DFT results

According to DFT-HSE06, GaIn4As5 (100) (I-4) (9.5 Å film) has an electron affinity of 3.62 eV.

According to DFT-r2SCAN, a neutral Sn vacancy (V(Sn)) (site 2 of 3) in Sn3Ge7Si6 (Cm) (32-atom cell) has a mean outward shift of the defect site's first shell of neighbours of -0.749 Å and a largest shift of a host atom of 2.639 Å.

At the DFT-PBEsol level, HgCdBaCs2S4 (Cm) shows a volume of 31.1 Å³ per atom.

At the DFT-PBEsol level, a substitutional Te impurity at the Cl site (Te(Cl)) (next to 6 Cs) in Ag2Cs3Cl3Br2 (Fmmm) (1 in 9) (remark: doubtful) shows a substitution energy of 3.30 eV.

At the optB86b-vdW level, CrMo (010) (Cmmm) (6.4 Å film) shows a density of states within about 0.2 eV of the Fermi level of 1.164 states/eV per atom, a spin polarisation near the Fermi level of -2.95 % and a largest spin moment on one atom of 1.012 μB.

At the DFT-HSE06 level, a substitutional Ga impurity at the Cd site (Ga(Cd)) in HgCdS2 (I-42d) (1 in 8) (remark: doubtful: it includes the strain energy of another functional's geometry) shows a substitution energy of 0.55 eV.

According to DFT-r2SCAN, Ag2Si4BiAs5 (P1) has an energy of mixing from AgSi2As3 and AgSi2Bi3 in the Cc structure of 21.12 meV/atom.

At the DFT-HSE06 level, the (100) surface of Mg2Pd2In3 (C2/m) (13.7 Å film) shows a work function of 4.04 eV.

According to DFT-HSE06, a substitutional Sn impurity at the Nb site (Sn(Nb)) in NbScMg2O6 (R3) (1 in 4) (remark: doubtful: it includes the strain energy of another functional's geometry) has a substitution energy of 7.26 eV.

According to MACE-MPA-0 (machine-learned potential), V substituting for Nb (site 1 of 2) in Ti5Nb3N8 (P-1) (1 in 6) has a substitution energy of -0.31 eV.

According to DFT-PBEsol, NbTa2C3 (001) (Cmcm) (4.4 Å film) has a density of states within about 0.2 eV of the Fermi level of 0.354 states/eV per atom.

At the DFT-r2SCAN level, VNiO4 (001) (C2/m) (6.0 Å film) shows an ionization energy of 7.04 eV.

At the r2SCAN+SOC level, GaZnAgSe3 (010) (Cm) (10.0 Å film) shows an ionization energy of 5.78 eV.

According to WC, Al2InSb3 (010) (Cc) (13.3 Å film) (remark: doubtful: it includes the strain energy of another functional's geometry) has a surface energy of 0.53 J/m².

At the DFT (LDA) level, the (11-20) surface of Cd4SnS4Se (R3m) (3.9 Å film) shows an ionization energy of 5.92 eV.

At the SevenNet-l3i5 (machine-learned potential) level, SnInLaCa3Ge4 (Pm) shows a volume of 25.1 Å³ per atom.

At the SOGGA11 level, Pt substituting for Ag (14-fold site) in Sc4ZrAg3 (P4/mmm) (1 in 12) shows a density of states within about 0.4 eV of the Fermi level of 1.020 states/eV per atom.

When undoped SrTiO3 (Pm-3m) is measured, the band gap is 3.2 eV (bulk). According to DD-RSH-CAM, a substitutional Ce impurity at the Ti site (Ce(Ti)) in cubic strontium titanate (1 in 8) has a calculated widest gap near the Fermi level of 4.423 eV and a calculated gap between filled and empty levels of 4.423 eV.

According to DFT-HSE06, I substituting for Se in Bi4SeS (P-3m1) (1 in 6) (remark: doubtful: it includes the strain energy of another functional's geometry) has a substitution energy of -0.75 eV.

At the DFT-PBEsol level, a neutral N vacancy (V(N)) (site 4 of 4) in Al3Ga3N4As2 (P3m1) (36-atom cell) shows a density of states within about 0.4 eV of the Fermi level of 0.215 states/eV per atom.

At the DFT-r2SCAN level, CdAuKS2 (P2/c) shows a volume of 26.2 Å³ per atom.

According to TASK, CaNaP (110) (F-43m) (14.2 Å film) has an electron affinity of 0.96 eV.

At the PET-OMat-S (machine-learned potential) level, TaMgGe (P4/nmm) shows a lowest optical phonon at the zone centre (negative if imaginary) of 117.3 cm⁻¹.

According to PBEsol+DMFT, Ti substituting for Hf (site 3 of 5) in Hf5ZrC3N3 (P3m1) (1 in 15) has a largest lasting moment of a d shell in the paramagnet of 0.060 μB and a largest instantaneous moment of a d shell of 1.497 μB.

According to DFT-r2SCAN, the (10-10) surface of Mg3Ir2RhGa3 (P-62m) (18.8 Å film) has a surface energy of 1.66 J/m².

According to rVV10, VSe2 (vanadium diselenide) (P-6m2) has a magnetic moment of 0.31 μB per atom.

According to HISS, BeZn3SeTe3 (Cm) has a hole mass (harmonic mean over directions) of 0.333 m_e, a shear modulus (Hill average) of 30.46 GPa, a Young's modulus (Hill average) of 77.58 GPa, a Poisson's ratio (Hill average) of 0.273, a longitudinal speed of sound in a polycrystal of 4.236 km/s and a transverse speed of sound in a polycrystal of 2.365 km/s.

At the GAM level, a neutral V vacancy (site 1 of 2) in V2Mn4GeSi (P4/mmm) (32-atom cell, from the pure elements) (remark: doubtful: it includes the strain energy of another functional's geometry) shows a formation energy of 2.58 eV.

At the DFT-PBEsol level, SnIr2U2 (100) (P4/mbm) (7.6 Å film) shows a mean distance to the nearest neighbour of 2.754 Å, a distance between the film's outermost nuclei of 5.922 Å and a shortest distance between two atoms of 2.693 Å.

According to DFT-PBEsol, ZrAg2CuLiSe4 (P-42m) has a hole mass (harmonic mean over directions) of 0.696 m_e.

At the DFT-PBEsol level, In2TaTi3C2 (11-20) (P3m1) (4.7 Å film) shows a surface energy of 2.44 J/m².

At the DFT-PBEsol level, In3Ag2RhLa3 (10-10) (P-62m) (13.0 Å film) shows a surface energy of 0.96 J/m².